DFT-r2SCAN predicts that Sr2Pt4GeSi3 in P-4m2 has an elastic modulus c<sub>11</sub> of 191 GPa, an elastic modulus c<sub>12</sub> of 66.7 GPa, an elastic modulus c<sub>13</sub> of 108 GPa, an elastic modulus c<sub>33</sub> of 176 GPa, an elastic modulus c<sub>44</sub> of 60.7 GPa and an elastic modulus c<sub>66</sub> of 18.7 GPa.
DFT-r2SCAN gives YFe<sub>6</sub>Ge<sub>6</sub> in Cmcm an elastic modulus c<sub>11</sub> of 323 GPa, an elastic modulus c<sub>12</sub> of 60.0 GPa, an elastic modulus c<sub>13</sub> of 54.9 GPa, an elastic modulus c<sub>22</sub> of 237 GPa, an elastic modulus c<sub>23</sub> of 69.1 GPa and an elastic modulus c<sub>33</sub> of 238 GPa.
DFT-r2SCAN predicts that YBiO4 in C2/c has an elastic modulus c<sub>46</sub> of 0.0 GPa.
DFT-r2SCAN predicts that Sr8RhAu2 in C2/m has an elastic modulus c<sub>11</sub> of 39.2 GPa, an elastic modulus c<sub>12</sub> of 16.9 GPa, an elastic modulus c<sub>13</sub> of 15.5 GPa, an elastic modulus c<sub>22</sub> of 34.1 GPa, an elastic modulus c<sub>23</sub> of 15.8 GPa and an elastic modulus c<sub>33</sub> of 33.4 GPa.
DFT-r2SCAN gives Ru<sub>2</sub>Rh<sub>4</sub>Pd in R-3m an elastic modulus c<sub>11</sub> of 530 GPa, an elastic modulus c<sub>12</sub> of 175 GPa, an elastic modulus c<sub>13</sub> of 140 GPa, an elastic modulus c<sub>33</sub> of 520 GPa, an elastic modulus c<sub>44</sub> of 118 GPa and an elastic modulus c<sub>14</sub> of 31.9 GPa.
r²SCAN+U predicts that Ni(BF<sub>4</sub>)F in C2/c has an elastic modulus c<sub>46</sub> of -2.9 GPa.
DFT-r2SCAN gives Hf<sub>4</sub>AuAl<sub>3</sub> in Pmm2 an elastic modulus c<sub>44</sub> of 78.4 GPa, an elastic modulus c<sub>55</sub> of 64.8 GPa and an elastic modulus c<sub>66</sub> of 120 GPa.
DFT-r2SCAN gives LaYInSn in Amm2 an elastic modulus c<sub>11</sub> of 106 GPa, an elastic modulus c<sub>12</sub> of 44.3 GPa, an elastic modulus c<sub>13</sub> of 28.1 GPa, an elastic modulus c<sub>22</sub> of 92.1 GPa, an elastic modulus c<sub>23</sub> of 35.8 GPa and an elastic modulus c<sub>33</sub> of 124 GPa.
r²SCAN+rVV10 predicts that weissbergite (thallium antimony sulfide) has an elastic modulus c<sub>11</sub> of 47.9 GPa, an elastic modulus c<sub>12</sub> of 15.7 GPa, an elastic modulus c<sub>13</sub> of 11.3 GPa, an elastic modulus c<sub>22</sub> of 39.5 GPa, an elastic modulus c<sub>23</sub> of 15.3 GPa and an elastic modulus c<sub>33</sub> of 69.8 GPa.
r²SCAN+rVV10 gives MoP2O8 in P21212 an elastic modulus c<sub>44</sub> of 10.9 GPa, an elastic modulus c<sub>55</sub> of 9.3 GPa and an elastic modulus c<sub>66</sub> of 78.5 GPa.
DFT-r2SCAN gives Ag<sub>2</sub>Zn<sub>6</sub>Ga<sub>3</sub> in P-1 an elastic modulus c<sub>11</sub> of 81.6 GPa, an elastic modulus c<sub>12</sub> of 58.1 GPa, an elastic modulus c<sub>13</sub> of 58.9 GPa, an elastic modulus c<sub>22</sub> of 150 GPa, an elastic modulus c<sub>23</sub> of 73.6 GPa and an elastic modulus c<sub>33</sub> of 139 GPa.
DFT-r2SCAN predicts that ScRuIrSi<sub>2</sub> in I-4m2 has an elastic modulus c<sub>11</sub> of 319 GPa, an elastic modulus c<sub>12</sub> of 148 GPa, an elastic modulus c<sub>13</sub> of 113 GPa, an elastic modulus c<sub>33</sub> of 313 GPa, an elastic modulus c<sub>44</sub> of 73.6 GPa and an elastic modulus c<sub>66</sub> of 139 GPa.
DFT-r2SCAN gives Hf4AlSnC2 in P-6m2 an elastic modulus c<sub>11</sub> of 292 GPa, an elastic modulus c<sub>12</sub> of 70.7 GPa, an elastic modulus c<sub>13</sub> of 80.7 GPa, an elastic modulus c<sub>33</sub> of 275 GPa and an elastic modulus c<sub>44</sub> of 108 GPa.
DFT-r2SCAN gives Sc2AgZn in Cmcm an elastic modulus c<sub>11</sub> of 114 GPa, an elastic modulus c<sub>12</sub> of 80.7 GPa, an elastic modulus c<sub>13</sub> of 55.9 GPa, an elastic modulus c<sub>22</sub> of 128 GPa, an elastic modulus c<sub>23</sub> of 52.3 GPa and an elastic modulus c<sub>33</sub> of 145 GPa.
DFT-r2SCAN gives IrPdSi<sub>2</sub> in Pmc2<sub>1</sub> an elastic modulus c<sub>11</sub> of 229 GPa, an elastic modulus c<sub>12</sub> of 161 GPa, an elastic modulus c<sub>13</sub> of 146 GPa, an elastic modulus c<sub>22</sub> of 315 GPa, an elastic modulus c<sub>23</sub> of 111 GPa and an elastic modulus c<sub>33</sub> of 384 GPa.
r²SCAN+rVV10 predicts that C<sub>14</sub>H<sub>11</sub>NO<sub>3</sub> in P2<sub>1</sub> has an elastic modulus c<sub>44</sub> of 4.2 GPa, an elastic modulus c<sub>55</sub> of 2.9 GPa, an elastic modulus c<sub>66</sub> of 4.2 GPa, an elastic modulus c<sub>15</sub> of -1.1 GPa, an elastic modulus c<sub>25</sub> of -2.4 GPa and an elastic modulus c<sub>35</sub> of 1.3 GPa.
DFT-r2SCAN gives Eu2Cu(SO4)2(TeO3)2 in P-1 an elastic modulus c<sub>44</sub> of 30.4 GPa, an elastic modulus c<sub>55</sub> of 44.2 GPa, an elastic modulus c<sub>66</sub> of 28.3 GPa, an elastic modulus c<sub>14</sub> of 10.5 GPa, an elastic modulus c<sub>15</sub> of 0.4 GPa and an elastic modulus c<sub>16</sub> of 9.2 GPa.
DFT-r2SCAN gives Sc<sub>3</sub>PtGa<sub>2</sub>AlGe<sub>2</sub> in Amm2 an elastic modulus c<sub>11</sub> of 202 GPa, an elastic modulus c<sub>12</sub> of 72.1 GPa, an elastic modulus c<sub>13</sub> of 75.8 GPa, an elastic modulus c<sub>22</sub> of 154 GPa, an elastic modulus c<sub>23</sub> of 80.9 GPa and an elastic modulus c<sub>33</sub> of 172 GPa.
DFT-r2SCAN predicts that BaAg7Al5 in Imm2 has an elastic modulus c<sub>11</sub> of 144 GPa, an elastic modulus c<sub>12</sub> of 50.6 GPa, an elastic modulus c<sub>13</sub> of 53.1 GPa, an elastic modulus c<sub>22</sub> of 139 GPa, an elastic modulus c<sub>23</sub> of 47.1 GPa and an elastic modulus c<sub>33</sub> of 141 GPa.
DFT-r2SCAN predicts that La<sub>2</sub>CoNi<sub>3</sub> in R-3m has an elastic modulus c<sub>11</sub> of 127 GPa, an elastic modulus c<sub>12</sub> of 70.5 GPa, an elastic modulus c<sub>13</sub> of 77.5 GPa, an elastic modulus c<sub>33</sub> of 139 GPa, an elastic modulus c<sub>44</sub> of 19.0 GPa and an elastic modulus c<sub>14</sub> of 0.8 GPa.
DFT-r2SCAN predicts that Ti<sub>3</sub>Sn in Pm-3m has an elastic modulus c<sub>11</sub> of 138 GPa, an elastic modulus c<sub>12</sub> of 93.9 GPa and an elastic modulus c<sub>44</sub> of 82.0 GPa.
DFT-r2SCAN predicts that YZn<sub>12</sub> in I4/mmm has an elastic modulus c<sub>11</sub> of 201 GPa, an elastic modulus c<sub>12</sub> of 34.7 GPa, an elastic modulus c<sub>13</sub> of 60.2 GPa, an elastic modulus c<sub>33</sub> of 146 GPa, an elastic modulus c<sub>44</sub> of 62.9 GPa and an elastic modulus c<sub>66</sub> of 52.0 GPa.
DFT-r2SCAN predicts that Y<sub>6</sub>ScIn in P4/mmm has an elastic modulus c<sub>11</sub> of 69.8 GPa, an elastic modulus c<sub>12</sub> of 33.6 GPa, an elastic modulus c<sub>13</sub> of 34.0 GPa, an elastic modulus c<sub>33</sub> of 70.4 GPa, an elastic modulus c<sub>44</sub> of 36.8 GPa and an elastic modulus c<sub>66</sub> of 31.1 GPa.
DFT-r2SCAN predicts that ZnAl2SeS3 in P1 has an elastic modulus c<sub>24</sub> of -3.6 GPa, an elastic modulus c<sub>25</sub> of -0.4 GPa, an elastic modulus c<sub>26</sub> of 1.1 GPa, an elastic modulus c<sub>34</sub> of -3.4 GPa, an elastic modulus c<sub>35</sub> of -2.9 GPa and an elastic modulus c<sub>36</sub> of 0.2 GPa.
r²SCAN+rVV10 predicts that C20H15AuN2Sn in C2/c has an elastic modulus c<sub>11</sub> of 14.9 GPa, an elastic modulus c<sub>12</sub> of 11.4 GPa, an elastic modulus c<sub>13</sub> of 12.7 GPa, an elastic modulus c<sub>22</sub> of 20.2 GPa, an elastic modulus c<sub>23</sub> of 8.9 GPa and an elastic modulus c<sub>33</sub> of 50.2 GPa.
DFT-r2SCAN gives Ru5Al4Si in P4/mmm an elastic modulus c<sub>11</sub> of 388 GPa, an elastic modulus c<sub>12</sub> of 162 GPa, an elastic modulus c<sub>13</sub> of 156 GPa, an elastic modulus c<sub>33</sub> of 377 GPa, an elastic modulus c<sub>44</sub> of 129 GPa and an elastic modulus c<sub>66</sub> of 132 GPa.
DFT-r2SCAN predicts that ordered Ta<sub>0.2</sub>Nb<sub>0.8</sub>Mn in P4/mmm has an elastic modulus c<sub>11</sub> of 464 GPa, an elastic modulus c<sub>12</sub> of 122 GPa, an elastic modulus c<sub>13</sub> of 122 GPa, an elastic modulus c<sub>33</sub> of 465 GPa, an elastic modulus c<sub>44</sub> of 81.7 GPa and an elastic modulus c<sub>66</sub> of 81.8 GPa.
DFT-r2SCAN predicts that WRuPd in Cmcm has an elastic modulus c<sub>11</sub> of 348 GPa, an elastic modulus c<sub>12</sub> of 230 GPa, an elastic modulus c<sub>13</sub> of 242 GPa, an elastic modulus c<sub>22</sub> of 442 GPa, an elastic modulus c<sub>23</sub> of 166 GPa and an elastic modulus c<sub>33</sub> of 455 GPa.
DFT-r2SCAN predicts that LaY<sub>5</sub>S<sub>6</sub> in C2/m has an elastic modulus c<sub>44</sub> of 76.6 GPa, an elastic modulus c<sub>55</sub> of 76.2 GPa, an elastic modulus c<sub>66</sub> of 50.6 GPa, an elastic modulus c<sub>15</sub> of -36.4 GPa, an elastic modulus c<sub>25</sub> of 36.1 GPa and an elastic modulus c<sub>35</sub> of -0.1 GPa.
DFT-r2SCAN gives Y2ScRu in Pnma an elastic modulus c<sub>44</sub> of 28.0 GPa, an elastic modulus c<sub>55</sub> of 39.0 GPa and an elastic modulus c<sub>66</sub> of 31.5 GPa.
r²SCAN+rVV10 gives Cs<sub>2</sub>SnTe<sub>2</sub>Se in C2/m an elastic modulus c<sub>11</sub> of 18.7 GPa, an elastic modulus c<sub>12</sub> of 0.0 GPa, an elastic modulus c<sub>13</sub> of 9.0 GPa, an elastic modulus c<sub>22</sub> of 32.3 GPa, an elastic modulus c<sub>23</sub> of 4.1 GPa and an elastic modulus c<sub>33</sub> of 29.5 GPa.
DFT-r2SCAN predicts that Zr<sub>6</sub>CoAu<sub>2</sub> in P-62m has an elastic modulus c<sub>11</sub> of 168 GPa, an elastic modulus c<sub>12</sub> of 102 GPa, an elastic modulus c<sub>13</sub> of 103 GPa, an elastic modulus c<sub>33</sub> of 152 GPa and an elastic modulus c<sub>44</sub> of 22.3 GPa.